When TmPb2SbO6 in C2/c is calculated with r²SCAN (remark: 4f levels left out), the energy above the ground-state hull is 18 meV/atom, the theoretical density is 9.41 g/cm^3 and the formation energy with SOC is -2.049 eV/atom.